DFT results

[HSE06] an N vacancy near the interface of SiO2 on Si3N4 (model 2), 0.4 Å into the amorphous SiO2 from interface 2, at a site bonded to 3 Si (remark: one site in one model; a metastable level; the defect moves or rebonds away from this site; this method missed its lab check): E_t − E_v (0/-1), a-Si₃N₄ = 1.94 eV, (0/-1) charge transition level below the CBM of amorphous Si₃N₄ = 2.50 eV, E_t − E_v (0/-1), a-SiO₂ = 4.57 eV, (0/-1) charge transition level below the CBM of amorphous SiO₂ = 2.90 eV